With r2SCAN+rVV10, we obtain for Os(0001) on rock salt-structured MgO(110) (remark: this method failed a lab check: a work of adhesion's change between two substrates) a work of separation of 2.36 J/m², a work of adhesion (at most twice the metal's surface energy) of 2.36 J/m² and a contact angle of 111 degrees.
Calculations on Fm-3m Ag(100) on Fm-3m CaS(100) with r2SCAN+rVV10 (remark: this method failed a lab check: work of separation) yield a work of separation of 0.775 J/m².